According to r2SCAN, MnRh5Cu2 in I4/mmm has a unit cell dimension a of 3.799 Å and a c-axis length of 14.66 Å. According to PBEsol, a (110)-oriented film of Ru-Cu-Zn compound RuCuZn2 (about 8 Å thick) has a unit cell dimension a of 4.160 Å, a lattice parameter b of 5.883 Å, a mean nearest-neighbour (NN) spacing of 2.526 Å and a vertical distance between the top and bottom atoms of 6.634 Å.